4H-SiC [P63mc], B on C's site next to Ge on Si's site, 4H polytype, charge 0, spin 1/2, on the hexagonal site of Si and the quasi-cubic site of C, about C1 symmetry, nucleus: C with 3 Si at 1.88 to 1.89 Å and 1 Ge at 1.99 Å, 3.16 Å from the atom with the most spin
functional: HSE06
principal ¹³C hyperfine value (smallest in size): 2.38 MHz
principal ¹³C hyperfine value (middle in size): 2.47 MHz
principal ¹³C hyperfine value (largest in size): 39.7 MHz
core-polarization part of the isotropic ¹³C hyperfine coupling: -14.2 MHz